Formula & Case & Method & Remark & Doping-induced energy shift of the lowest VBM sublevel, majority spin [eV] & Weight of the valence band maximum (VBM) state in its lowest split level, majority spin [%] & Dopant-induced shift ΔE of the second-lowest sublevel of the majority-spin valence-band edge [eV] & Host VBM character of the second-lowest VBM-derived majority-spin level [%] \\
\hline
4H-SiC (P63mc) with Mn on 6.25% of the Si sites (3.0×10²¹ cm⁻³) & periodic array of neutral dopants, site beside 4 C (quasi-cubic), at the undoped r2SCAN lattice, site symmetry 3m, no spin-orbit coupling & LAK on r2SCAN geometries & not checked against measurements; another form is close in energy, and other methods may prefer it & -0.178 & 75 & 2.099 & 11 \\